Calculated properties

r²SCAN gives CoNi3Al4 (space group Pmmm) a cell length a of 2.821 angstrom, a unit-cell edge length b of 4.056 angstrom and a unit-cell parameter c of 8.128 angstrom. r²SCAN gives La2MnIr4As3 (space group C222) (remark: not the ground state) a cell length a of 5.943 angstrom, a unit-cell edge length b of 5.944 angstrom and a unit-cell parameter c of 10.49 angstrom.